With HSE, we obtain for S on a lattice site (S(Si)) in silicon (charge +1, spin 1/2, about Td symmetry, nucleus: Si with 4 Si at 2.36 Å, 6.59 Å from the atom with the most spin, mean of 12 alike) (remark: the isotropic part lacks core polarization) an eigenvalue of A(²⁹Si) closest to zero of -3.10 MHz, a ²⁹Si hyperfine parameter A_2 (principal values ordered by magnitude) of -3.12 MHz and a silicon-29 hyperfine interaction along the principal axis of strongest coupling of -3.12 MHz.